Calculated properties

carbon on oxygen's site with extra hydrogen near the interface of amorphous SiO₂ on amorphous InGaZnO₄, model 2 (6.6 Å into the amorphous InGaZnO4 from interface 1) was studied in TASK (remark: one site in one model; one charge is only metastable; the defect moves or rebonds away from this site; a nearby site is lower; a lower state of another sort isn't counted; includes a wider rearrangement of the stack; an unsure charge correction; its depth differs with its charge; the same calculation in HSE06 missed its lab check), where its (+4/+3) charge transition level above the VBM of amorphous InGaZnO₄ equals 5.22 eV.